Simulation summary

## amorphous Si<sub>3</sub>N<sub>4</sub> with 4.3 × 10¹⁴ F/cm² and 4.3 × 10¹⁴ NH/cm², butanethiol adsorbed, lateral cell area: 1.16 nm²
transition-state theory on r2SCAN+rVV10 results
remark: not checked against measurements; one patch of a glass that a learned potential made; the slab has a lower form
Arrhenius activation energy of molecular desorption (250 °C): 0.58 eV
log10 of the prefactor of molecular desorption in s⁻¹ (250 °C): 16.7
log10 of the rate constant of molecular desorption in s⁻¹ (150 °C): 9.8
log10 of the rate constant of molecular desorption in s⁻¹ (250 °C): 11.1
log10 of the rate constant of molecular desorption in s⁻¹ (350 °C): 12.0
log10 of the rate constant of molecular desorption in s⁻¹ (450 °C): 12.6

## amorphous SiO2 with 4.1 OH per nm², bis(cyclopentadienyl)dimethylhafnium adsorbed on a full inhibitor layer of bis(dimethylamino)dimethylsilane (bound by SiMe2(NMe2)2 + H* → SiC4H12N* + C2H7N; 2.1 per nm²), less one molecule per cell,, 1.45 nm² cell
transition-state theory on rev-vdW-DF2//r2SCAN+rVV10 results
remark: not checked against measurements; one patch of a glass that a learned potential made; the reference layer relaxed to a lower form; the slab has a lower form; with estimated vibrations
Arrhenius activation energy of molecular desorption (250 °C): 0.62 eV
log10 of the rate constant of molecular desorption in s⁻¹ (150 °C): 10.4
log10 of the rate constant of molecular desorption in s⁻¹ (250 °C): 11.9
log10 of the rate constant of molecular desorption in s⁻¹ (350 °C): 12.8

## bare tungsten(110), Hf(NO3)4 adsorbed on a full inhibitor layer of acetylacetone (enol) (bound by Hacac → C5H7O2* + ½ H2; 2.7 per nm²), lateral cell area: 1.48 nm²
transition-state theory on r2SCAN+rVV10 results
remark: not checked against measurements; with estimated vibrations
Arrhenius activation energy of molecular desorption (250 °C): 0.71 eV
log10 of the prefactor of molecular desorption in s⁻¹ (250 °C): 17.7
log10 of the rate constant of molecular desorption in s⁻¹ (150 °C): 9.1
log10 of the rate constant of molecular desorption in s⁻¹ (250 °C): 10.8
log10 of the rate constant of molecular desorption in s⁻¹ (350 °C): 11.9

## bare Ru(0001), tetraisopropoxohafnium adsorbed on a full inhibitor layer of butanethiol (bound by BuSH → C4H9S* + ½ H2; 5.7 per nm²), less one molecule per cell,, 1.57 nm² cell
transition-state theory on rev-vdW-DF2//r2SCAN+rVV10 results
remark: not checked against measurements; with estimated vibrations
Arrhenius activation energy of molecular desorption (250 °C): 0.74 eV
log10 of the rate constant of molecular desorption in s⁻¹ (150 °C): 11.1
log10 of the rate constant of molecular desorption in s⁻¹ (250 °C): 12.8

## bare molybdenum(110), benzotriazole adsorbed, lateral cell area: 1.12 nm²
transition-state theory on r2SCAN+rVV10 results
Arrhenius activation energy of molecular desorption (250 °C): 4.14 eV
log10 of the prefactor of molecular desorption in s⁻¹ (250 °C): 19.5
log10 of the rate constant of molecular desorption in s⁻¹ (150 °C): -29.9
log10 of the rate constant of molecular desorption in s⁻¹ (250 °C): -20.4
log10 of the rate constant of molecular desorption in s⁻¹ (350 °C): -14.0
log10 of the rate constant of molecular desorption in s⁻¹ (450 °C): -9.5

## amorphous Al<sub>2</sub>O<sub>3</sub> surface bearing 7.2 OH groups per nm², bis(ethylbenzene)molybdenum adsorbed on a full inhibitor layer of bis(dimethylamino)dimethylsilane (bound by SiMe2(NMe2)2 + H* → SiC4H12N* + C2H7N; 1.8 per nm²), lateral cell area: 1.11 nm²
transition-state theory on HSE06-D3(BJ)//r2SCAN+rVV10 results
remark: not checked against measurements; crowded by its periodic images; one patch of a glass that a learned potential made; the slab has a lower form; with estimated vibrations
Arrhenius activation energy of molecular desorption (250 °C): 0.76 eV
log10 of the rate constant of molecular desorption in s⁻¹ (150 °C): 9.3
log10 of the rate constant of molecular desorption in s⁻¹ (250 °C): 11.1
log10 of the rate constant of molecular desorption in s⁻¹ (350 °C): 12.2